DFT results

SrWO4 (C2/c), Lu substituting for Sr, 1 in 4
functional: HSE06
remark: doubtful: it includes the strain energy of another functional's geometry
ΔE_sub: 0.85 eV

In4Al3P6As (#160)
functional: rev-vdW-DF2
calculated largest eigenvalue gap in the neighborhood of the Fermi level: 1.001 eV
calculated ε(lowest unoccupied) − ε(highest occupied): 1.001 eV

BaSr3In2Ga2O10 (#1)
functional: MACE-MPA-0 (machine-learned potential)
S-wave velocity of the polycrystalline material: 2.880 km s⁻¹
elastic Debye temperature θ_D: 383.6 K

Hf2Ti7MnNb2N12 (#8), two solute atoms near each other
functional: r²SCAN
density of states within about 0.4 eV of the Fermi energy: 0.390 states/eV per atom
degree of spin polarisation around E_F: -1.38 %
total spin moment per cell: 8.544 μB
maximum spin magnetic moment on a single atom: 3.965 μB